First-principles data

We ran r2SCAN+rVV10 on BiHgN (P-1) and found that its volumetric mass density is 7.79 g/cc. When ordered CaMg1.5Zn0.5 (R-3m) is calculated with r2SCAN, the L* (CIELAB colour) is 92, the CIE 1976 a* coordinate is -3, the CIELAB b* is 15 and the CIELAB chroma C* is 15. When Mn4Fe2Ga3 (P-3m1) is calculated with r2SCAN, the manganese 3d occupation number per atom is 5.7, the centre of gravity of the occupied Mn 3d states with respect to the Fermi energy is -2.66 eV, the iron 3d occupation number per atom is 6.8, the centre of gravity of the occupied Fe 3d states with respect to the Fermi energy is -2.39 eV, the gallium 4s occupation number per atom is 1.2 and the centre of gravity of the occupied Ga 4s states with respect to the Fermi energy is -7.41 eV. We ran r2SCAN+U on CuGaCrO4 (C2221) and found that its copper 3d occupation number per atom is 9.2, its Cu 3d-band center vs. VBM (occupied states) is -3.66 eV, its gallium 4s occupation number per atom is 0.5, its Ga 4s-band center vs. VBM (occupied states) is -6.61 eV, its gallium 4p occupation number per atom is 0.8 and its Ga 4p-band center vs. VBM (occupied states) is -4.61 eV. When Y3SnTe2 (Immm) is calculated with r2SCAN+rVV10, the interband ε2 at 3 eV is 8.5 and the interband ε2 at 5 eV is 7.8. We ran r2SCAN with spin–orbit coupling on Fe7Pt (Im-3m) and found that its orbital contribution to the Pt magnetic moment with spins oriented along the a axis is 0.096 Bohr magnetons. When Y2Al3Ge (Pmm2) is calculated with r2SCAN, the yttrium 4d occupation number per atom is 2.2, the centre of gravity of the occupied Y 4d states with respect to the Fermi energy is -2.03 eV, the aluminum 3p occupation number per atom is 2.3, the centre of gravity of the occupied Al 3p states with respect to the Fermi energy is -2.93 eV, the germanium 4s occupation number per atom is 1.2 and the centre of gravity of the occupied Ge 4s states with respect to the Fermi energy is -9.60 eV. We ran r2SCAN+U+rVV10 on VHI4 (C2/c) and found that its magnitude of the spin contribution to the vanadium magnetic moment in the presence of SOC is 2.04 Bohr magnetons and its net spin magnetisation including spin-orbit coupling is 2.01 μB per formula unit. We ran r2SCAN on Pa6C5H (C2/m) and found that its average Bader volume per Pa atom is 19.5 Å^3, its average Bader volume per C atom is 13.5 Å^3 and its average Bader volume per H atom is 6.7 Å^3. When TaFe2Zn (Fm-3m) is calculated with r2SCAN, the N(EF) with SOC is 1.12 per eV per atom and the cohesive energy with SOC is 4.48 eV/atom. When Co6BP (C2) is calculated with r2SCAN, the net magnetic moment μ is 1.03 μ_B/atom. When RbLiCd3O4 (Cm) is calculated with r2SCAN, the rubidium 4p occupation number per atom is 5.9, the Rb 4p-band center vs. VBM (occupied states) is -9.86 eV, the cadmium 4d occupation number per atom is 9.9, the Cd 4d-band center vs. VBM (occupied states) is -6.57 eV, the oxygen 2p occupation number per atom is 5.3 and the O 2p-band center vs. VBM (occupied states) is -1.54 eV. We ran r2SCAN on Y2Mg3Cu2 (C2/m) and found that its mean atoms-in-molecules (AIM) charge on Y is 1.46 e, its mean atoms-in-molecules (AIM) charge on Mg is 0.62 e and its mean atoms-in-molecules (AIM) charge on Cu is -2.39 e. When Ba2UO2N2 (I4/mmm) is calculated with r2SCAN, the E_above_hull is 0.0 meV per atom, the atomisation energy per atom is 5.88 eV/atom, the volumetric mass density is 7.52 g/cc and the energy of formation including the spin-orbit interaction is -2.370 eV/atom. We ran r2SCAN+U on Ba3GaPu2O9 (P3) and found that its plutonium 6d occupation number per atom is 1.6, its Pu 6d-band center vs. VBM (occupied states) is -3.56 eV, its plutonium 5f occupation number per atom is 4.8, its Pu 5f-band center vs. VBM (occupied states) is -1.70 eV, its oxygen 2p occupation number per atom is 4.9 and its O 2p-band center vs. VBM (occupied states) is -2.61 eV. When NaBiCrMoO8 (I-4) is calculated with r2SCAN, the theoretical electronic band gap is 2.16 eV.